First-principles data

PbFePuO$_{5}$ (C2/c) / r2SCAN+U / m$_{h}$ at 2° to the (100) plane normal: 4.7 mₑ / effective mass of holes at 2° to the c-axis: 6.3 mₑ / hole effective mass along the b axis: 48 mₑ
ordered In$_{0.5}$Al$_{0.5}$WO$_{4}$ (P$\bar{3}$m1) / DFT-HSE06 / calculated bandgap: 4.9 eV
FeNbMo$_{2}$Se$_{8}$ (Pmm2) / r2SCAN+rVV10 / V$_{zz}$(Fe): -2.02 ×10²¹ V/m² / electric field gradient asymmetry η at the iron nucleus: 0.67 / V$_{zz}$(Nb): -9.29 ×10²¹ V/m² / electric field gradient asymmetry η at the niobium nucleus: 0.41 / absolute value of the nuclear quadrupole coupling constant of niobium: 71.9 MHz / max. NQR freq. (Nb): 11.8 MHz
ordered LiSn$_{0.5}$Ge$_{0.5}$Cl$_{3}$ (R3) / r2SCAN+rVV10 shifted to the HSE06 gap / E$_{onset}$ (direct absorption, α = 1/μm): 4.81 eV / calculated blueshift of the absorption onset from the bandgap: 0.04 eV / E$_{onset}$ (direct absorption, α = 10/μm): 4.88 eV / direct optical absorption coefficient α at λ = 589 nm: 0.00 per μm / ideal solar cell efficiency η (thickness L = 0.5 μm, direct absorption): 0.0 %